DFT (PBEsol) gives chalcopyrite CdSnP2 a density of 4.850 g cm⁻³, an average distance from each atom to its closest neighbor of 2.528 Å, a cell length a of 5.891 Å, a c of 11.57 Å and an average P-site bond length (4 nearest neighbors) of 2.535 Å. In experiments on it, the density is 4.85 g/cm³ (chalcopyrite, 298 K, X-ray) and a = 5.9 Å.

GW (G0W0@PBE) gives NaTlO (P63mc) a calculated E_g^dir of 2.138 eV.

DFT (PBE) gives zircon-type ScPO4 a lowest optical-branch frequency at the BZ center (negative for an imaginary mode) of 128.8 cm^-1, a mean clamped-ion dielectric constant of 3.801, an orientationally averaged refractive index in the long-wavelength limit of 1.950 and a refractive index difference n_e − n_o of 0.153.

DFT (PBE) predicts that ordered Al2Te0.5Se0.5P (Fmm2) (at 3 GPa) has a calculated E_g of 0.00 eV.

DFT (PBE) gives Sr2RuSnO6 (I4/m) (remark: not the ground state) a cell volume per atom of 13.2 Å³ per atom.

rev-vdW-DF2 predicts that GeBiSb3S7 (P3m1) has a density of 5.038 g cm⁻³, an average distance from each atom to its closest neighbor of 2.719 Å, a cell length a of 3.922 Å, a c of 21.56 Å and an average S-site bond length (first coordination sphere) of 2.790 Å.

MACE-MPA-0 (machine-learned potential) gives GeTi3O8 (C222) a cell volume per atom of 11.6 Å³ per atom.

DFT (PBEsol) predicts that CaPd2As2 (I4/mmm) has a DOS near E_F (about ±0.2 eV) of 0.386 states/eV per atom.